* Ni at the Σ5 (310)[001] symmetric tilt grain boundary in fcc Rh, one solute atom per 0.91 nm²: DFT-r2SCAN (remark: this method missed its lab check) solute segregation energy to the lowest-energy site from a substitutional site in bulk Rh (negative if bound) -0.16 eV